First-principles data

* MoMgN2 (P6_3/mmc): Boltzmann equation in r2SCAN fraction of the phonon thermal conductivity carried by interband tunneling at room temperature (r2SCAN BTE) 0.25 %, highest-to-lowest directional ratio of lattice thermal conductivity κl at room temperature obtained by solving the BTE with r2SCAN force constants 2.20, lattice contribution to the thermal conductivity along the least conducting axis at room temperature, calculated by solving the BTE with the r²SCAN functional 30.53 W/m·K, average phonon broadening relative to mode frequency at room temperature from the BTE with the r2SCAN functional 0.42 %, average κL at room temperature (BTE, r2SCAN) 55.02 W/m·K
* Ca9Ge3O2 (P-3m1), (10-10) surface: r²SCAN surface formation energy 0.85 J/m²
* TiBa4O6 (R-3c): strained cells' levels (r2SCAN, without spin-orbit coupling) valence-band deformation potential 1.9 eV
* Bi4O7 (P-1): r2SCAN+rVV10 formation energy from the elements -1.26 eV atom⁻¹
* Al2Cu2TeSe3 (C2): r2SCAN's bands fitted to HSE06's (with spin-orbit coupling) HSE06 band gap of the underlying bands, including spin–orbit coupling 2.06 eV
* Rb2Zn3SiAs4 (C222): derived from AMSET without the carriers' screening of phonons (r2SCAN's bands fitted to HSE06's, with spin-orbit coupling), and from the phonons' Boltzmann equation (r2SCAN+rVV10) maximum n-type thermoelectric figure of merit at 600 K (κL scaled from 300 K) 0.372
* Zr3HfO (Pm-3m): PBEsol atomic volume 18.0 Å³ per atom
* Ag2ZnSnTe4 (I-4): Boltzmann equation in r2SCAN+rVV10 fraction of the phonon thermal conductivity carried by interband tunneling at room temperature (r2SCAN BTE) 5.88 %, highest-to-lowest directional ratio of lattice thermal conductivity κl at room temperature obtained by solving the BTE with r2SCAN force constants 1.04, lattice contribution to the thermal conductivity along the least conducting axis at room temperature, calculated by solving the BTE with the r²SCAN functional 1.41 W/m·K, average phonon broadening relative to mode frequency at room temperature from the BTE with the r2SCAN functional 4.30 %, direction-averaged lattice thermal conductivity κL at room temperature from dispersion-corrected r2SCAN 1.46 W/m·K
* VNb8 (I4/mmm): r²SCAN maximum magnetic moment on an individual atom 1.51 μB, spontaneous magnetization 0.00 T, abs(P(EF)) 0.00 %, energy of the lowest non-ferromagnetic order relative to the ferromagnetic state -40 meV per magnetic atom
* ZrHfC (C2/m): the Boltzmann equation for a metal (on r2SCAN's electron-phonon coupling, with PBEsol's spin-orbit correction) r2SCAN electron mean free path at room temperature, including any spin-orbit correction 5.1 nm, resistivity due to phonon scattering at room temperature, calculated with the r2SCAN functional and any correction for spin-orbit interaction 32.41 μΩ-cm, 300 K resistivity of 8-nm-wide square nanowires from r2SCAN, corrected for spin-orbit interaction where applicable 42.5 μΩ-cm, τ_Drude (300 K, r2SCAN, SOC-corrected where applicable) 10.2 fs, resistivity anisotropy ρ_max/ρ_min 1.96, phonon-limited resistivity along the most conductive direction at room temperature 26.77 μΩ-cm
* NiLa2Si (Amm2): r²SCAN r2SCAN logarithmically averaged phonon energy ħω_log 5.9 meV, intrinsic London penetration depth calculated with r²SCAN 154 nm, ξ_clean (r²SCAN) 9 nm, relative width of the superconducting gap distribution on the Fermi surface (r2SCAN functional) 33 %, λ⟨ω²⟩ (r2SCAN) 172 meV²
* CuLiK2F6 (Fm-3m): r2SCAN+U bulk modulus B0 56 GPa
* Zn3Se2S (Cc), (010) surface: r2SCAN+rVV10 surface formation energy 0.59 J/m²
* CdGdCsTe3(010) (Cmcm): r2SCAN+rVV10 (remark: may be polar) surface formation energy 0.63 J/m²
* CZSiS(010) (Pc): r2SCAN+rVV10 surface formation energy 0.53 J/m²
* Ga2Ni6Dy3 (Im-3m): r2SCAN+rVV10 formation energy from the elements -0.57 eV atom⁻¹